First-principles data

According to HSE06 on r²SCAN+rVV10 geometries, a slab model of the orthorhombic Pca21 HfO2 (100) surface (free-standing, 6 cation layers) (c as the polar axis, uptake of 2 HF per surface in a 25 Å² cell) (remark: not checked against measurements) has a surface formation energy (mean of both faces, relative to the crystal and free HF at 0 K) of -0.82 J/m², an energy measured from the monoclinic (P21/c) bulk and a reservoir of free HF at 0 K of -142.3 meV per cation, a parent-crystal ΔE vs. bulk monoclinic (P21/c) of 72.4 meV per cation and a ΔE per adsorbed HF with respect to the clean film (negative when adsorption is favored) of -1.846 eV.

At the LDA on r²SCAN+rVV10 geometries level, a free-standing (100) film of 6 cation layers cut from antipolar orthorhombic (Pbca) ZrO2 (indexed on a 10.1 × 5.3 × 5.1 Å cell, at -1.5% biaxial strain, bare) (remark: not checked against measurements) shows a surface formation energy (mean of both faces, relative to the equally strained crystal) of 2.04 J/m², a relative energy (unstrained monoclinic P21/c bulk taken as zero) of 572.7 meV per cation, an E_rel of the parent bulk at equal strain (ref. unstrained bulk m-phase, P21/c) of 21.0 meV per cation and a magnitude of the vacuum potential step across the slab of 0.00 eV.